Q: What does r²SCAN+rVV10 give for the reaction O-H* + SiI4 → O-SiI3* + HI (first ligand exchange) on a-SiO<sub>2</sub> slab with a surface OH concentration of 4.1 per nm² (1.45 nm² cell) (remark: one patch of a glass that a learned potential made)?
A: The highest occupied level of the slab relative to the vacuum level after the reaction and removal of any gaseous product is -6.91 eV, the position of the reacted slab's lowest empty electronic state relative to E<sub>vac</sub> after release of any product gas is -2.85 eV and the reaction-induced change in the cell's outward surface dipole, with any gaseous byproduct removed, relative to the surface before the step is -0.03 e Å.